{"formula": "HfO2 with an amorphous structure", "case": "reaction Hf-O + H2 → Hf-H + H-O of one molecule with one Hf-O bond, one scissile bond of 2.35 Å selected for a low-lying transition state, with 6 O around the target Hf and 3 Hf around the leaving O, whose other bonds are at 101° and 139° to it", "xc": "r2SCAN+rVV10", "remark": "barely checked against measurements; a learned potential made the glass; probably about 0.2 eV too low, to judge by coupled cluster on molecules; the search is unsure in glasses with a metal", "ΔE‡ (relative to the separated gas molecule and glass) [eV]": 0.79, "reaction barrier measured from the molecule's most stable state beside the bond [eV]": 0.33}